DFT results

crystal; system; functional; remark; ¹⁷O quadrupole coupling constant (C_Q) [MHz]; quadrupolar asymmetry
a-InGaZnO4 obtained at a quenching rate of 270 K ps⁻¹; "O atom (bonded to 2 In, 1 Ga and 1 Zn; 2.57 Å from the defect) at an O vacancy (charge +2; the missing O was bonded to 2 In and 1 Zn; nearest metals Zn at 2.0 Å, In at 2.0 Å, In at 2.6 Å, Ga at 3.1 Å and Ga at 3.2 Å)"; r2SCAN; "such values missed their lab check; a learned potential made the glass"; 3.53; 0.23